Calculated properties

Task: estimate the ωB97M-V/SMD//B3LYP-D4 result for OH⁻-mediated Al–N bond scission in the AlN model cluster AlCl2(H2O)-NHAl(OH)2(H2O) in water (3 additional explicit water molecules, 1 M etchant, hydrolysis) (remark: this method missed its lab check; includes the metal's uptake of water; the metal may hold too few waters; forms with a further bridge, which can be much lower, were left out).
Answer: Gibbs energy change ΔG for forming the prereaction complex from the separated reactants at 25 °C -59.2 kJ mol⁻¹, activation free energy ΔG‡ for breaking the Al-N bond at 25 °C (referenced to infinitely separated reactants) -20.5 kJ mol⁻¹ and G(product complex) − G(separated reactants) at 25 °C -109.3 kJ mol⁻¹

Task: estimate the r²SCAN-D4/SMD//B3LYP-D4 result for the aqueous cleavage of the Si-O bond of SiF3-OAl(OH)3⁻ (a cluster model of a silicate of Al) by acid hydrolysis with H3O⁺ (associative attack at 1 molar etchant, with 3 more water molecules included explicitly) (remark: this method missed its lab check; includes the metal's uptake of water; the metal may hold too few waters; forms with a further bridge, which can be much lower, were left out).
Answer: Gibbs energy change ΔG for forming the prereaction complex from the separated reactants at 25 °C -23.3 kJ mol⁻¹, ΔG at 25 °C from the separated reactants to the first transition state (Si–O bond formation with hydrogen transfer) 9.2 kJ mol⁻¹, free energy of intermediate 1 (adduct) at 25 °C with respect to the separated reactants -12.6 kJ mol⁻¹, free energy of the hydrogen-transfer transition state TS2 with respect to the isolated reactants at 25 °C 5.1 kJ mol⁻¹, Gibbs energy ΔG of the 2nd intermediate (addition complex) relative to the infinitely separated reactants at 25 °C -5.0 kJ mol⁻¹ and Gibbs energy ΔG of the Si–O bond-breaking transition state TS3 at 25 °C referenced to infinitely separated reactants 19.3 kJ mol⁻¹

Task: estimate the PBE0-D3(BJ)/SMD//B3LYP-D4 result for H3O⁺-assisted hydrolysis of Ti(OH)3–OTi(OH)3 (a cluster mimicking TiO2) at the Ti–O bond in water (4 additional explicit water molecules, 1 M etchant, hydrolysis) (remark: this method missed its lab check; includes the metal's uptake of water; the metal may hold too few waters; forms with a further bridge, which can be much lower, were left out).
Answer: Gibbs energy change ΔG for forming the prereaction complex from the separated reactants at 25 °C -17.0 kJ mol⁻¹, activation free energy ΔG‡ for breaking the Ti-O bond at 25 °C (referenced to infinitely separated reactants) 39.5 kJ mol⁻¹ and G(product complex) − G(separated reactants) at 25 °C 26.6 kJ mol⁻¹

Task: estimate the ωB97M-V/SMD//B3LYP-D4 result for the wet-etch step in which HF and H3O⁺ in water jointly break the Si-Ge bond of the SiGe cluster model SiH3-GeH3 (explicit solvation by 3 extra waters, 1 molar etchant in preassociated form, direct channel, not via an adduct) (remark: this method missed its lab check).
Answer: Gibbs energy change ΔG for forming the prereaction complex from the separated reactants at 25 °C 29.6 kJ mol⁻¹, relative Gibbs energy of the TS at 25 °C (Si-F formation, Si-Ge cleavage and 3 H transfers, separated reactants = 0) 118.6 kJ mol⁻¹ and G(product complex) − G(separated reactants) at 25 °C -57.6 kJ mol⁻¹

Q: What does ωB97M-V/C-PCM//B3LYP-D4 give for the aqueous cleavage of the Si-O bond of Si(OH)3-OAl(OH)2(H2O) (a cluster model of a silicate of Al) by water (helped by H3PO4) (3 further explicit waters, etchant at 1 mol/L, associative path) (remark: this method missed its lab check; includes the metal's uptake of water; the metal may hold too few waters; forms with a further bridge, which can be much lower, were left out)?
A: The Gibbs energy change ΔG for forming the prereaction complex from the separated reactants at 25 °C is -20.4 kJ mol⁻¹, the ΔG at 25 °C from the separated reactants to the first transition state (Si–O bond formation with hydrogen transfer) is 50.8 kJ mol⁻¹, the free energy of intermediate 1 (adduct) at 25 °C with respect to the separated reactants is 33.5 kJ mol⁻¹, the free energy of the hydrogen-transfer transition state TS2 with respect to the isolated reactants at 25 °C is 68.2 kJ mol⁻¹, the Gibbs energy ΔG of the 2nd intermediate (addition complex) relative to the infinitely separated reactants at 25 °C is 31.5 kJ mol⁻¹ and the Gibbs energy ΔG of the Si–O bond-breaking transition state TS3 at 25 °C referenced to infinitely separated reactants is 39.6 kJ mol⁻¹.

Q: What does r²SCAN-D4/SMD//B3LYP-D4 give for the aqueous cleavage of the Si-H bond of Si-H at a corner of a ten-atom cage cut from silicon and capped with H, as on a (111) face (a cluster model of silicon) by F⁻ with NH4⁺ (1 M pre-complexed etchant, +3 explicit H2O, associative route) (remark: this method missed its lab check)?
A: The Gibbs energy change ΔG for forming the prereaction complex from the separated reactants at 25 °C is 30.2 kJ mol⁻¹, the ΔG of the adduct intermediate with respect to the separate reactants at 25 °C is 60.5 kJ mol⁻¹, the ΔG(TS2, Si–H cleavage + H transfer) vs. separated reactants at 25 °C is 119.3 kJ mol⁻¹ and the G(product complex) − G(separated reactants) at 25 °C is -1.7 kJ mol⁻¹.

Q: What does PBE0-D3(BJ)/SMD//B3LYP-D4 give for the aqueous cleavage of the Si-O bond of Si(NH2)3-OSiH3 (a cluster model of silicon oxynitride) by HF2⁻ with NH4⁺ (3 further explicit waters, etchant at 1 mol/L, its parts already together, associative path) (remark: this method missed its lab check)?
A: The Gibbs energy change ΔG for forming the prereaction complex from the separated reactants at 25 °C is 10.1 kJ mol⁻¹, the first transition-state free energy referenced to the reactants at infinite separation (silicon–fluorine bond formation, 25 °C) is 21.4 kJ mol⁻¹, the free energy of intermediate 1 (adduct) at 25 °C with respect to the separated reactants is -36.0 kJ mol⁻¹, the free energy of the hydrogen-transfer transition state TS2 with respect to the isolated reactants at 25 °C is -26.5 kJ mol⁻¹, the Gibbs energy ΔG of the 2nd intermediate (addition complex) relative to the infinitely separated reactants at 25 °C is -27.3 kJ mol⁻¹ and the free energy of the third transition state (Si–O bond forming, hydrogen transfer) with respect to the isolated reactants at 25 °C is 11.1 kJ mol⁻¹.

Task: estimate the ωB97M-V/C-PCM//B3LYP-D4 result for NH2O⁻ attack on GeH(SiH3)2–H (molecular model of SiGe) in water with rupture of the Ge–H bond (extra explicit H2O: 3, etchant: 1 mol/L, pathway: direct, no adduct) (remark: this method missed its lab check).
Answer: Gibbs energy change ΔG for forming the prereaction complex from the separated reactants at 25 °C 37.7 kJ mol⁻¹, ΔG(separated reactants → TS) at 25 °C for Ge–H rupture accompanied by Ge–O formation and 2 H transfers 118.7 kJ mol⁻¹ and G(product complex) − G(separated reactants) at 25 °C 25.8 kJ mol⁻¹

Task: estimate the ωB97M-V/SMD//B3LYP-D4 result for the aqueous cleavage of the Si-O bond of Si(CH3)3-OH (a cluster model of a low-k organosilicate) by water (3 further explicit waters, in pure water, direct path with no adduct) (remark: this method missed its lab check).
Answer: Gibbs energy change ΔG for forming the prereaction complex from the separated reactants at 25 °C 17.1 kJ mol⁻¹, ΔG‡ relative to separated reactants (Si-O forming, Si-O breaking, 4 H transfers, 25 °C) 155.2 kJ mol⁻¹ and G(product complex) − G(separated reactants) at 25 °C 15.5 kJ mol⁻¹

Task: estimate the ωB97M-V/C-PCM//B3LYP-D4 result for the wet-etch step in which HF and H3O⁺ in water jointly break the Nb-O bond of the Nb2O5 cluster model NbO(OH)2-ONbO(OH)2 (extra explicit H2O: 3, etchant: 1 mol/L, preassociated, pathway: metal binds incoming ligand first) (remark: this method missed its lab check; a structure keeps a stray imaginary mode; includes the metal's uptake of water; the metal may hold too few waters; forms with a further bridge, which can be much lower, were left out).
Answer: Gibbs energy change ΔG for forming the prereaction complex from the separated reactants at 25 °C -76.3 kJ mol⁻¹

Task: estimate the ωB97M-V/SMD//B3LYP-D4 result for the aqueous cleavage of the Ge-Si bond of GeH2-Si on an edge of a ten-atom cage cut from silicon and capped with H, as on a (100) face, with Si elsewhere (a cluster model of SiGe) by F⁻ (extra explicit H2O: 3, etchant: 1 mol/L, pathway: direct, no adduct) (remark: this method missed its lab check).
Answer: Gibbs energy change ΔG for forming the prereaction complex from the separated reactants at 25 °C 31.6 kJ mol⁻¹, Gibbs energy of the first transition state relative to the separated reactants (Ge-F forms, Ge-O forms and Ge-Si breaks, 25 °C) 148.6 kJ/mol, ΔG of the intermediate vs. separated reactants (bond broken, new group bound to the center, 25 °C) 145.0 kJ mol⁻¹, Gibbs free energy of TS2 (Ge–F bond cleavage with H transfer) relative to the separated reactants at 25 °C 156.7 kJ mol⁻¹ and G(product complex) − G(separated reactants) at 25 °C 68.3 kJ mol⁻¹

Q: What does LC-ωPBE-D3(BJ)/SMD//B3LYP-D4 give for H3O⁺-assisted hydrolysis of SiH(OH)2–GeH3 (a cluster mimicking SiGe) at the Si–Ge bond in water (extra explicit H2O: 3, etchant: 1 mol/L, pathway: direct, no adduct) (remark: this method missed its lab check; probably too high, as the hydronium must stay beside the bond)?
A: The Gibbs energy change ΔG for forming the prereaction complex from the separated reactants at 25 °C is 32.3 kJ mol⁻¹, the free energy of TS1 with respect to the isolated reactants at 25 °C (Si–O bond forming, Si–Ge bond breaking, hydrogen transfer) is 139.6 kJ mol⁻¹, the ΔG of the intermediate vs. separated reactants (bond broken, new group bound to the center, 25 °C) is 116.8 kJ mol⁻¹, the free energy at 25 °C of the second activated complex (2 hydrogen transfers) relative to the sum of the individual reactant free energies is 111.8 kJ mol⁻¹ and the G(product complex) − G(separated reactants) at 25 °C is -46.2 kJ mol⁻¹.

Q: What does PBE0-D3(BJ)/SMD//B3LYP-D4 give for the aqueous cleavage of the Si-O bond of Si(CH=CH2)(CH3)2-OSiH3 (a cluster model of a silylated oxide or low-k film) by acid hydrolysis with H3O⁺ (extra explicit H2O: 3, etchant: 1 mol/L, pathway: direct, no adduct) (remark: this method missed its lab check; probably too high, as the hydronium must stay beside the bond)?
A: The Gibbs energy change ΔG for forming the prereaction complex from the separated reactants at 25 °C is 27.8 kJ mol⁻¹, the TS Gibbs energy relative to the separated reactants at 25 °C (Si-O formation, Si-O rupture, H transfer) is 95.0 kJ mol⁻¹ and the G(product complex) − G(separated reactants) at 25 °C is 39.2 kJ mol⁻¹.